compound & symmetry & case & theory & result \\
\hline
SnGe7 & Pm & P substituting for Ge (site 14 of 14), 3.57% P & vdW-DF2 & density of states within about 0.4 eV of the Fermi level 0.152 states/eV per atom \\
orthorhombic PtLa & Cmcm & neutral La vacancy (V_La), in the lanthanum-rich limit, using a cell of 24 atoms & PBEsol & formation energy 3.5 eV \\